We ran LDA on TaWRu₃Co₃ (No. 99) (remark: doubtful: it includes the strain energy of another functional's geometry) and found that its formation energy per atom is -0.1 eV atom⁻¹.